First-principles data

gas-phase reaction SiH3Et → SiH2Et + H | a collision-limit estimate on r2SCAN-D4//PBE0-D3(BJ) (remark: not checked against measurements) | log10(k∞,max/s⁻¹) at 200 °C: -23.9 | log10(k∞,max/s⁻¹) at 300 °C: -16.7 | log10(k∞,max/s⁻¹) at 400 °C: -11.7
Sn in place of one Si atom 1.5 Å below the Si-terminated IrSi(011) surface, axes b < a < c | r2SCAN+rVV10 on rescaled rev-vdW-DF2 geometries (remark: the same calculation in rev-vdW-DF2 missed its lab check on pure metals; metastable, as the impurity lies lower away from the site) | substitution energy referenced to solid α-Sn and solid Si: 1.77 eV
DB_In (back bonds to 2 As + 1 O) near the HfO2/InAs interface on the In-terminated (001) face of InAs, 0.3 Å into the InAs from interface 1, the upper cation-terminated (001) face of InAs against HfO2, total charge 0, reaction: In• + HF → In-F + H | HSE06 + transition-state theory with a kT/h prefactor (remark: one path at one site in one model; the released atom ends up bonded, not free; not checked against measurements) | zero-point-corrected log10 of the reverse reaction rate in s⁻¹ at 125 °C: 3.2 | zero-point-corrected log10 of the reverse reaction rate in s⁻¹ at 400 °C: 7.4
the gas-phase ion-pair formation e⁻ + Mo(NtBu)(NH2) → Mo(NH2)⁻ + NtBu⁺ (rearranged) + e⁻ | ωB97M-V//ωB97X-D3(BJ) (remark: not checked against measurements) | 0 K thermochemical threshold energy: 9.94 eV
the gas-phase dissociative ionization e⁻ + AlH(NEtMe) → Al(NEtMe)⁺ + H + 2 e⁻ | CCSD(T)//ωB97X-D3(BJ) (remark: not checked against measurements) | 0 K thermochemical threshold energy: 9.57 eV
lone yttrium adatom on suspended monolayer 1H-MoS2 with one Mo vacancy and its entire first S coordination shell of six atoms also vacant, where it lands | r2SCAN+rVV10 | Bader charge of Y: 1.70 e | site-projected moment of Y (Hirshfeld scheme): 0.01 μB | M_tot: 1 μB | shortest Y–Mo interatomic distance: 3.25 Å
the aqueous cleavage of the Si-Si bond of SiH2-Si on an edge of a ten-atom cage cut from silicon and capped with H, as on a (100) face (a cluster model of silicon) by OH⁻, 3 further explicit waters, etchant at 1 mol/L, associative path | LC-ωPBE-D3(BJ)/SMD//B3LYP-D4 (remark: this method missed its lab check) | largest free energy barrier at 25 °C measured from the reactants or any preceding minimum: 67.5 kJ/mol | log10 of the Eyring rate constant per bond (s⁻¹) at 25 °C and 1 M etchant: 1.0
amorphous form of InGaZnO4, O atom (neighbours Ga at 1.84 Å (which has 4 O), Ga at 1.89 Å (3 O), Zn at 1.92 Å (5 O); 2.82 Å from the defect) at an O vacancy (charge +1; the missing O was bonded to 1 In and 3 Ga; nearest metals Ga at 2.0 Å, Ga at 2.3 Å, Ga at 2.4 Å, In at 2.5 Å and Ga at 3.7 Å) | LAK on r2SCAN geometries (remark: not checked against measurements; a learned potential made the glass; it may ionize in a larger cell; this form is never the stable one in HSE06) | A_iso(¹⁷O): -63.3 MHz | smallest-magnitude principal value of the ¹⁷O hyperfine tensor: -55.7 MHz | principal ¹⁷O HFCC (middle in magnitude): -55.8 MHz | ¹⁷O HFC tensor principal value of greatest magnitude: -78.6 MHz
Mg1 Zr2 (R-3m, No. 166) | PBEsol + Boltzmann transport with electron-phonon scattering (remark: the same calculation in r2SCAN missed its lab check on Hall coefficients for a constant mean free path; so anisotropic that a polycrystal's value can lie far from the mean; the functionals disagree on the Hall coefficient's sign) | normal Hall coefficient at 295 K (low field along a, negative for n-type conduction): 2.97 ×10⁻¹⁰ m³/C | 295 K low-field ordinary Hall coefficient (B along c, electrons negative, holes positive): -3.78 ×10⁻¹⁰ m³/C | orientationally averaged weak-field ordinary Hall coefficient at 295 K: 0.719 ×10⁻¹⁰ m³/C | lattice-scattering-limited Hall mobility at 295 K based on averages over directions: 1.5 cm²/Vs
a-Si3N4 with an areal density of 4.3 per nm² for NH2 and 4.3 per nm² for NH, reaction C4H11N* → C4H8 + H2N* + H* at a full inhibitor layer of butylamine (bound by BuNH2 → C4H11N*; 1.7 per nm²), 1.16 nm² cell | rev-vdW-DF2//r2SCAN+rVV10 (remark: r2SCAN+rVV10 missed its lab check on layers' densities and losses; its edge-sharing tetrahedra may be unusually reactive; one patch of a glass that a learned potential made; other bonds change too; the slab has a lower form) | maximum barrier from a local minimum on the reaction path: 1.54 eV | energy cost of desorbing the volatile by-product: 0.44 eV
InAl7N8 (Cm), interstitial Fe, an ordered alloy | G0W0 from r2SCAN + r2SCAN relaxation energies (remark: a lower state may be missing; less sure for a partly filled d or f shell; an unsure finite-size correction; the host's gap may be too narrow; not converged with the cell's size; not checked against measurements) | (+3/+2) charge transition level above the VBM: 0.81 eV
Si0.5Ge0.5(100) with each Si–Ge dimer capped by OH at Si and H at Ge, alternating sides along the row, etch step (*Ge)(*GeH)(*Si)Si(OH) + H2O(g) + H2O(g) → (*Ge)(*Si)Si(OH)2 + *GeH2 + H2O(g) (H2O breaking the Si-Ge dimer bond, with a second H2O as the proton's relay), at the Si that starts bonded to O at 1.66, Si at 2.36, Ge at 2.40 and Ge at 2.46 Å, whose 2.46 Å bond breaks, 1.22 nm² cell | r2SCAN+rVV10 (remark: not checked against measurements; one random arrangement of the alloy) | pre-reaction coadsorption energy of the two molecules (negative values indicate binding): -1.30 eV | ΣE(isolated products) − ΣE(isolated reactants): -1.10 eV | energy of reaction from infinitely separated reactants to surface-bound products prior to desorption: -1.73 eV | energy required to desorb the volatile reaction product: 0.63 eV